DFT results

According to r²SCAN, RuY<sub>2</sub>Sr [P4/mmm] has a n(Y 4d) per atom summed over filled states of 2.0, a DOS-weighted average of E − E<sub>F</sub> over occupied Y 4d states of -1.66 eV, a n(Ru 4d) per atom summed over filled states of 7.5 and a DOS-weighted average of E − E<sub>F</sub> over occupied Ru 4d states of -1.98 eV.

According to r2SCAN+rVV10, Nb<sub>3</sub>TeBr<sub>4</sub>Cl<sub>3</sub> [P3m1] has a n(Nb 4d) per atom summed over filled states of 4.0, a centroid of the occupied Nb 4d PDOS (E<sub>VBM</sub> = 0) of -2.51 eV, a n(Te 5s) per atom summed over filled states of 1.8, a centroid of the occupied Te 5s PDOS (E<sub>VBM</sub> = 0) of -10.64 eV, a n(Te 5p) per atom summed over filled states of 4.0 and a centroid of the occupied Te 5p PDOS (E<sub>VBM</sub> = 0) of -2.13 eV.

According to r2SCAN+rVV10, C<sub>12</sub>H<sub>13</sub>N<sub>7</sub>O<sub>3</sub> [P-1] has a n(N 2p) per atom summed over filled states of 3.5 and a centroid of the occupied N 2p PDOS (E<sub>VBM</sub> = 0) of -5.03 eV.

At the r²SCAN level, Ho5Co2Bi [I4/mcm] shows a n(Bi 6p) per atom summed over filled states of 3.8 and a DOS-weighted average of E − E<sub>F</sub> over occupied Bi 6p states of -3.00 eV.

According to r²SCAN, Ga<sub>2</sub>Mg<sub>3</sub>Ca<sub>2</sub> [C2/m] has a n(Ga 4s) per atom summed over filled states of 1.7, a DOS-weighted average of E − E<sub>F</sub> over occupied Ga 4s states of -6.11 eV, a n(Ga 4p) per atom summed over filled states of 3.6 and a DOS-weighted average of E − E<sub>F</sub> over occupied Ga 4p states of -1.89 eV.

According to r²SCAN, Hf3Rh2IrGa3 [P-62m] has a n(Ga 4s) per atom summed over filled states of 1.1, a DOS-weighted average of E − E<sub>F</sub> over occupied Ga 4s states of -7.12 eV, a n(Ga 4p) per atom summed over filled states of 2.4 and a DOS-weighted average of E − E<sub>F</sub> over occupied Ga 4p states of -3.21 eV.

At the r2SCAN+U level, MgZn2Fe3O8 [R-3m] shows a n(Zn 3d) per atom summed over filled states of 9.9, a DOS-weighted average of E − E<sub>F</sub> over occupied Zn 3d states of -4.84 eV, a n(Fe 3d) per atom summed over filled states of 5.6, a DOS-weighted average of E − E<sub>F</sub> over occupied Fe 3d states of -6.03 eV, a n(O 2p) per atom summed over filled states of 5.2 and a DOS-weighted average of E − E<sub>F</sub> over occupied O 2p states of -3.17 eV.

At the r²SCAN level, In<sub>2</sub>Co<sub>3</sub>Nb [P4/mmm] shows a n(In 5p) per atom summed over filled states of 2.4 and a DOS-weighted average of E − E<sub>F</sub> over occupied In 5p states of -3.93 eV.

At the r²SCAN level, YScAgZn [F-43m] shows a n(Zn 3d) per atom summed over filled states of 9.9 and a DOS-weighted average of E − E<sub>F</sub> over occupied Zn 3d states of -7.19 eV.

According to r²SCAN, GaPdNi [Pnma] has a n(Ga 4p) per atom summed over filled states of 2.3 and a DOS-weighted average of E − E<sub>F</sub> over occupied Ga 4p states of -3.79 eV.

According to r²SCAN, Rb3CeAc3O8 [R-3m] has a n(Rb 4p) per atom summed over filled states of 5.9, a centroid of the occupied Rb 4p PDOS (E<sub>VBM</sub> = 0) of -10.01 eV, a n(Ce 5d) per atom summed over filled states of 1.5, a centroid of the occupied Ce 5d PDOS (E<sub>VBM</sub> = 0) of -1.76 eV, a n(Ce 4f) per atom summed over filled states of 0.9 and a centroid of the occupied Ce 4f PDOS (E<sub>VBM</sub> = 0) of -0.61 eV.

At the r²SCAN level, Al<sub>2</sub>Rh<sub>2</sub>La [I4/mmm] shows a n(Al 3p) per atom summed over filled states of 2.0 and a DOS-weighted average of E − E<sub>F</sub> over occupied Al 3p states of -2.90 eV.

According to r2SCAN+U, PuLi<sub>2</sub>Rb<sub>3</sub>F<sub>9</sub> [P-3m1] has a n(F 2p) per atom summed over filled states of 5.6 and a centroid of the occupied F 2p PDOS (E<sub>VBM</sub> = 0) of -2.41 eV.

At the r²SCAN level, PtNi<sub>2</sub>Sb<sub>6</sub> [P-31m] shows a n(Sb 5p) per atom summed over filled states of 3.3 and a DOS-weighted average of E − E<sub>F</sub> over occupied Sb 5p states of -3.46 eV.

At the r²SCAN level, Zn<sub>4</sub>PdIr<sub>2</sub> [I4/mmm] shows a n(Ir 5d) per atom summed over filled states of 8.6, a DOS-weighted average of E − E<sub>F</sub> over occupied Ir 5d states of -2.48 eV, a n(Pd 4d) per atom summed over filled states of 9.6, a DOS-weighted average of E − E<sub>F</sub> over occupied Pd 4d states of -3.39 eV, a n(Zn 3d) per atom summed over filled states of 10 and a DOS-weighted average of E − E<sub>F</sub> over occupied Zn 3d states of -7.16 eV.

At the r2SCAN+rVV10 level, ordered YTe<sub>0.25</sub>Se<sub>0.75</sub> [P6<sub>3</sub>/mmc] shows a n(Y 4d) per atom summed over filled states of 2.2, a n(Te 5s) per atom summed over filled states of 1.6, a DOS-weighted average of E − E<sub>F</sub> over occupied Te 5s states of -12.59 eV, a n(Te 5p) per atom summed over filled states of 4.5, a DOS-weighted average of E − E<sub>F</sub> over occupied Te 5p states of -4.21 eV and a n(Se 4p) per atom summed over filled states of 4.6.